With DFT-PBEsol, we obtain for Sc$_{2}$AsSe (space group P6$_{3}$/mmc) a ΔE$_{f}$ of -1.61 eV atom⁻¹.
With r2SCAN+rVV10, we obtain for K2NaGaAs2 (space group Ibam) a ΔE$_{f}$ of -0.65 eV atom⁻¹.
Calculations on ordered In$_{0.75}$Al$_{0.25}$N (space group Cm) with r2SCANh yield a ΔE$_{f}$ of -0.42 eV atom⁻¹.
Calculations on gamma2-Al$_{8}$Mn$_{5}$ (space group R3m) with DFT-r2SCAN yield a ΔE$_{f}$ of -0.18 eV atom⁻¹. Measurements on it find a formation enthalpy of -40.8 kcal/mol (298 K).
Calculations on TmCu₄Be (space group R3m) with DFT-r2SCAN yield a ΔE$_{f}$ of -0.21 eV atom⁻¹.
Calculations on the niobium molybdenum oxide Nb$_{3}$MoO$_{8}$ (space group Cm) with r2SCAN+U+rVV10 yield a ΔE$_{f}$ of -2.62 eV atom⁻¹.
With DFT-PBEsol, we obtain for ordered Hf$_{0.5}$Ti$_{2.5}$C$_{2}$ (space group C2/m) a ΔE$_{f}$ of -0.76 eV atom⁻¹.
With DFT-r2SCAN, we obtain for barium manganese arsenide (BaMn$_{2}$As$_{2}$) (space group I4/mmm) a ΔE$_{f}$ of -0.99 eV atom⁻¹.